Calculated properties

Compound & Case & Theory & Remark & Zn 1s binding energy shift in the initial-state approximation, relative to the Zn mean in the pristine film [eV] & Initial-state Zn 1s core-level binding energy shift relative to the same atom in the defect-free structure [eV] \\
\hline
InGaZnO$_4$ in the amorphous state & Zn atom (bonded to 4 O; to 5 O without the defect; 3.46 Å from the defect) at an O vacancy (charge +2; the missing O was bonded to 2 In and 1 Zn; nearest metals In at 2.0 Å, In at 2.1 Å, Zn at 2.8 Å, Zn at 3.5 Å and Ga at 3.6 Å) & DFT-r2SCAN & not checked against measurements; a learned potential made the glass; includes a lasting rearrangement of the glass; without the cell's charged background, about 0.2 eV higher per unit of positive charge; with the core hole its sign may differ & -0.54 & 0.63 \\
amorphous In-Zn oxide (In:Zn = 1:3) & Zn atom (bonded to 4 O; 3.79 Å from the defect) at an O vacancy holding one H (charge -1; as H on metal; the missing O was bonded to 1 In and 3 Zn; nearest metals Zn at 2.0 Å, Zn at 2.1 Å, Zn at 2.4 Å, In at 2.5 Å and Zn at 3.1 Å) & DFT-r2SCAN & not checked against measurements; a learned potential made the glass; it may ionize in a larger cell; metals trap two of the electrons, and in HSE06 such forms are almost never as stable as charge +1; includes a lasting rearrangement of the glass; without the cell's charged background, about 0.2 eV higher per unit of positive charge; with the core hole its sign may differ & -0.03 & 0.12 \\
amorphous phase of In-Ga-Zn-O with 3:1:2 cation stoichiometry & Zn atom (bonded to 4 O; 3.82 Å from the defect) at an O vacancy holding one H (charge -1; as H on metal; the missing O was bonded to 2 In, 1 Ga and 1 Zn; nearest metals Zn at 1.9 Å, Ga at 2.0 Å, In at 2.1 Å, In at 2.4 Å and Ga at 3.4 Å) & DFT-r2SCAN & not checked against measurements; a learned potential made the glass; it may ionize in a larger cell; metals trap two of the electrons, and in HSE06 such forms are almost never as stable as charge +1; without the cell's charged background, about 0.2 eV higher per unit of positive charge; with the core hole its sign may differ & -0.11 & 0.33 \\
amorphous In-Ga-Zn oxide (In:Ga:Zn = 2:1:3) & Zn atom (bonded to 4 O; 3.72 Å from the defect) at interstitial H (charge +1; as a hydroxyl; nearest metals Zn at 2.4 Å, Zn at 2.4 Å, In at 2.7 Å, In at 2.8 Å and In at 2.8 Å) & DFT-r2SCAN & not checked against measurements; a learned potential made the glass; without the cell's charged background, about 0.2 eV higher per unit of positive charge; with the core hole its sign may differ & 0.22 & 0.10 \\
amorphous In-Ga-Zn oxide (In:Ga:Zn = 1:3:6) & Zn atom (bonded to 3 O; 3.17 Å from the defect) at an O vacancy holding one H (charge +1; as H on metal; the missing O was bonded to 2 Ga and 1 Zn; nearest metals Ga at 1.8 Å, Zn at 2.3 Å, Ga at 2.3 Å, Zn at 3.1 Å and Ga at 3.1 Å) & DFT-r2SCAN & not checked against measurements; a learned potential made the glass; without the cell's charged background, about 0.2 eV higher per unit of positive charge; with the core hole its sign may differ & 0.87 & 0.15 \\
amorphous phase of In-Ga-Zn-O with 1:1:4 cation stoichiometry & Zn atom (neighbours O at 1.95, 1.96 and 1.98 Å; H at 1.70 Å; nearest metal Zn at 2.86 Å; 1.7 Å from the defect) at an O vacancy holding one H (charge +1; as H on metal; the missing O was bonded to 4 Zn; nearest metals Zn at 1.9 Å, Zn at 2.1 Å, Zn at 2.4 Å, Zn at 2.8 Å and Zn at 2.9 Å) & DFT-r2SCAN & not checked against measurements; a learned potential made the glass; without the cell's charged background, about 0.2 eV higher per unit of positive charge; with the core hole its sign may differ & 0.55 & 0.74 \\
amorphous InZnO_x (In/Zn = 1/1) & Zn atom (bonded to 4 O; 2.66 Å from the defect) at interstitial H (charge -1; as a hydroxyl; nearest metals Zn at 2.7 Å, In at 2.7 Å, In at 2.8 Å, Zn at 2.8 Å and In at 3.0 Å) & DFT-r2SCAN & not checked against measurements; a learned potential made the glass; it may ionize in a larger cell; metals trap two of the electrons, and in HSE06 such forms are almost never as stable as charge +1; includes a lasting rearrangement of the glass; without the cell's charged background, about 0.2 eV higher per unit of positive charge; with the core hole its sign may differ & 0.01 & -0.01 \\
amorphous phase of In-Ga-Zn-O with 5:1:6 cation stoichiometry & Zn atom (bonded to 4 O; 3.35 Å from the defect) at an O vacancy (charge +2; the missing O was bonded to 3 In; nearest metals In at 2.3 Å, In at 2.5 Å, In at 3.0 Å, In at 3.2 Å and In at 3.3 Å) & DFT-r2SCAN & not checked against measurements; a learned potential made the glass; includes a lasting rearrangement of the glass; without the cell's charged background, about 0.2 eV higher per unit of positive charge; with the core hole its sign may differ & 0.20 & 0.02 \\